{"compound": "bare Ru(0001) surface", "system": "reaction MeSH → CH3S* + H* (by C-H scission; MeSH = methanethiol), 1.01 nm² of surface per supercell", "method": "RPBE//r2SCAN+rVV10", "remark": "not checked against measurements", "ΔE_r for forming the adsorbed products from the non-interacting reactants, with the surface annealed [eV]": -0.70}
{"compound": "IrH(CO)3* → Ir(CO)3* + H* on Ir(111)", "method": "rev-vdW-DF2", "remark": "this method puts whole depositions too far uphill", "ΔE_rxn (species adsorbed separately) [eV]": -0.15}
{"compound": "the reaction dmap* + H2O* → Hdmap* + OH* on Ni(111)", "system": "Hdmap: 1-dimethylamino-2-propanol, dmap: 1-dimethylamino-2-propoxide", "method": "r2SCAN+rVV10//rev-vdW-DF2", "remark": "not checked against measurements", "ΔE_rxn (species adsorbed separately) [eV]": 0.50}
{"compound": "reaction Rh(acac)(cod)* → Rh(CH3C(O)CHC(CH2)O)(cod)* + H* on Rh(211)", "system": "acac: acetylacetonate, cod: 1,5-cyclooctadiene", "method": "optB88-vdW//rev-vdW-DF2", "remark": "this method puts whole depositions too far uphill", "ΔE_rxn (species adsorbed separately) [eV]": -0.90}
{"compound": "the reaction CH4* → CH3* + H* on Al-terminated γ-TiAl(110)", "method": "rev-vdW-DF2", "remark": "not checked against measurements", "ΔE_rxn (species adsorbed separately) [eV]": 0.13}
{"compound": "transfer of one iodine atom from adsorbed Mo(NH2)I3 to the Mo/N-terminated β-Mo2N(001) surface to leave adsorbed Mo(NH2)I2", "method": "RPBE//rev-vdW-DF2", "remark": "this method puts whole depositions too far uphill; the program warned about an electronic state; close to its periodic image, so may depend on the cell's size", "ΔE_rxn (species adsorbed separately) [eV]": -0.51}
{"compound": "bare AlN(10-10)", "system": "reaction Zn (adatom) + Al (top layer) → Zn (top layer) + Al (adatom) (an adatom's exchange into the top layer), slab model with a 1.23 nm² lateral cell", "method": "RPBE//r2SCAN+rVV10", "remark": "not checked against measurements", "reaction energy ΔE [eV]": 1.63}
{"compound": "splitting of surface-bound NH into adsorbed hydrogen and nitrogen atoms on Si-terminated Mo3Si(110)", "method": "r2SCAN+rVV10//rev-vdW-DF2", "remark": "not checked against measurements", "ΔE_rxn (species adsorbed separately) [eV]": 0.81}
{"compound": "the reaction IrH(CO)3* + H* → Ir(CO)3* + H2* on Al/Ir-terminated IrAl(110)", "method": "rev-vdW-DF2", "remark": "this method puts whole depositions too far uphill", "ΔE_rxn (species adsorbed separately) [eV]": 0.60}
{"compound": "hydroxylated hexagonal La2O3(0001) at a coverage of 10.0 OH per nm²", "system": "reaction O-H* + O-Hf(NMe2)3* → (O)2Hf(NMe2)2* + HNMe2 (later ligand exchange; following O-H* + Hf(NMe2)4 → O-Hf(NMe2)3* + HNMe2; the grafted Hf is bonded to one O and two OH of the surface), slab model with a 1.20 nm² lateral cell", "method": "HSE06-D3(BJ)//r2SCAN+rVV10", "remark": "not checked against measurements", "overall reaction energy, products separated [eV]": 0.25, "reaction energy, final state = products on the surface before desorption [eV]": -0.43, "product desorption energy [eV]": 0.68}
{"compound": "COOH* → CO* + OH* step on the Si-terminated PtSi(011) surface, indexed with b < a < c", "method": "rev-vdW-DF2", "remark": "not checked against measurements", "ΔE_rxn (species adsorbed separately) [eV]": -0.76}
{"compound": "hydroxylated (0001) face of hexagonal wurtzite ZnO with OH in bridging positions at 5.6 groups per nm²", "system": "reaction Hf(NMe2)4 → Hf(NMe2)3* + NMe2* (with further changes of bonds; Hf(NMe2)4 = tetrakis(dimethylamido)hafnium), 1.08 nm² of surface per supercell", "method": "r2SCAN+rVV10", "remark": "not checked against measurements; other bonds change too; the polar slab has an unscreened field", "ΔE_r for forming the adsorbed products from the non-interacting reactants, with the surface annealed [eV]": -4.18}